Calculated properties

NaAlAsH in P63mc was studied in DFT-LDA, where its shear modulus (Hill average) equals 27.51 GPa, its Young's modulus (Hill average) equals 67.15 GPa, its elastic constant C11 equals 104.6 GPa, its elastic constant C12 equals 32.20 GPa and its elastic constant C13 equals 18.70 GPa. distorted-rutile NbO2 in I41/a (+3.6% [001]/[110] shear strain) was studied in r2SCAN+D3(BJ)-ATM, where its energy relative to the unstrained cell equals 4.334 meV/atom and its shear stress equals 3.305 GPa. Within hybrid DFT (HSE06), orthorhombic Sc4SeTe3 in Cmmm is found to have a calculated band gap of 0.00 eV. Within MS0, rhombohedral AlCOY in R-3m (-1.6% uniaxial strain parallel to [11-20]) is found to have a calculated smallest direct gap of 1.422 eV. rhombohedral AuO2Rh in R-3m (+3.6% [1-100]/[0001] shear strain) was studied in BLYP, where its energy relative to the unstrained cell equals 1.531 meV/atom and its shear stress equals 0.984 GPa. Sr2NiTaO6 in Fm-3m (spins ferromagnetic) was studied in DFT (r2SCAN), where its energy of formation equals -2.78 eV per atom. orthorhombic CsF5KMoO in Imm2 ((010) plane strained biaxially by +2%) was studied in DFT (PBEsol), where its volume equals 19.9 Å³ per atom. rhombohedral C8Pb3Si3 in R3m was studied in MACE-MPA-0 (machine-learned potential) (remark: doubtful: it relaxed to a cell whose proportions differ from the given one's by over 8%), where its elastic constant C44 equals 23.94 GPa, its Poisson's ratio (Hill average) equals 0.395, its longitudinal speed of sound in a polycrystal equals 5.032 km/s, its transverse speed of sound in a polycrystal equals 2.093 km/s and its elastic Debye temperature equals 299.6 K. tetragonal CoIn4Mn3 in P4/mmm was studied in PET-OMat-S (machine-learned potential), where its volume equals 16.9 Å³ per atom. monoclinic C2H3HgClN in P21/m was studied in r2SCAN+rVV10, where its density of states within about 0.4 eV of the Fermi level equals 0.077 states/eV per atom. Within DFT (PBEsol), cubic Si3Y4 in I-43d (pressurized to 1.5 GPa) is found to have a reflectance at 589 nm of 47.71 %, a refractive index at 589 nm of 2.547, an extinction coefficient at 589 nm of 2.627, a refractive index at 193 nm of 1.601 and an extinction coefficient at 193 nm of 2.314. Within RPA@r2SCAN, PtAlO4 in P-421m is found to have an energy relative to the I41md order of 4.763 meV/atom. tetragonal CuNi3Pt4 in P4/mmm was studied in LDA+SOC, where its density of states within about 0.2 eV of the Fermi level equals 1.605 states/eV per atom, its largest spin moment on one atom equals 0.471 μB and its largest orbital moment on one atom, in size equals 0.057 μB. Within r2SCAN+rVV10, tetragonal Ge2SeTe in P4/mmm (+1% uniaxial strain parallel to [110]) is found to have a calculated band gap of 0.00 eV. Within DFT (PBEsol), tetragonal AgCrTi2 in P4/mmm is found to have a bulk modulus of 140 GPa. tetragonal CuVZn2 in P4/mmm was studied in LDA (VWN) (remark: not the ground state), where its calculated band gap equals 0.00 eV. Within DFT (r2SCAN), monoclinic Au2Ge2Sc3Zn2 in Cm is found to have a mean distance from the Ge site to its first shell of neighbours of 2.891 Å. EuGe2-type BaSi2 ((11-20) plane strained biaxially by -0.75%) was studied in DFT (r2SCAN), where its strain normal to the (11-20) plane equals 0.394 %. Within DFT (PBEsol), monoclinic Br3Zn in C2 (same cell size and shape as CdBr3) is found to have a hole mass (harmonic mean over directions) of 2.411 m_e, a shear modulus (Hill average) of 2.60 GPa, a Young's modulus (Hill average) of 5.40 GPa and a Poisson's ratio (Hill average) of 0.038. Within DFT (r2SCAN), Cd2Mg6S5Te3 in P3m1 (+1% biaxial strain in the (0001) plane, other dimensions held) is found to have a hole mass (harmonic mean over directions) of 0.386 m_e, an energy relative to the unstrained cell of 1.704 meV/atom and a mean in-plane stress, positive in tension of 1.089 GPa. orthorhombic LaPtSiSn in Cmcm was studied in BEEF-vdW, where its energy of formation equals -0.91 eV per atom. rhombohedral Pb2S7Zn5 in R3m was studied in hybrid DFT (HSE06), where its mean electron mass equals 1.04 electron masses. Within DFT (r2SCAN), Zr2VCu3 in P4/mmm (remark: doubtful: the cells may be in different spin or electronic states, so their differences needn't come from the stated change) is found to have a density of states within about 0.2 eV of the Fermi level of 1.060 states/eV per atom. Within hybrid DFT (HSE06), NaNbS2 in P-6m2 (-3% biaxial strain in the (0001) plane, other dimensions held) is found to have a calculated smallest direct gap of 2.233 eV, an energy relative to the unstrained cell of 24.70 meV/atom and a mean in-plane stress, positive in tension of -7.913 GPa. Within DFT (PBEsol), monoclinic Ge4In2La3 in C2/m is found to have a calculated band gap of 0.00 eV. orthorhombic AgCNS was studied in DFT-LDA, where its mean electron mass equals 0.83 electron masses. triclinic C16H20S2 in P-1 was studied in r2SCAN+rVV10, where its volume equals 9.0 Å³ per atom. monoclinic MgS3Ti in C2/c (same cell size and shape as MgSiS3) was studied in DFT (PBEsol), where its hole mass (harmonic mean over directions) equals 1.219 m_e. monoclinic MgPb2Se4Zn in Pm was studied in hybrid DFT (HSE06), where its mean electron mass equals 0.53 electron masses. Within hybrid DFT (HSE06), trigonal BiCl6MgRb in P312 is found to have an onset of strong absorption (10 per μm) of 5.117 eV, a reflectance at 589 nm of 7.652 %, a refractive index at 589 nm of 1.765, an extinction coefficient at 589 nm of 0.000, a refractive index at 193 nm of 2.226 and an extinction coefficient at 193 nm of 0.678. Within DFT (PBEsol), tetragonal Cd4HgSe5 in I-4 is found to have a shear modulus (Hill average) of 15.15 GPa, a Young's modulus (Hill average) of 41.45 GPa, an elastic constant C11 of 68.60 GPa, an elastic constant C12 of 41.59 GPa and an elastic constant C13 of 46.53 GPa. Within r2SCAN+rVV10, hexagonal GaInY in P-62m is found to have a density of states within about 0.2 eV of the Fermi level of 0.600 states/eV per atom.